Task: estimate the r2SCAN result for hollandite RbCr4O8.
Answer: spin-wave stiffness constant D 213 meV Å² and exchange stiffness coefficient 5.4 pJ/m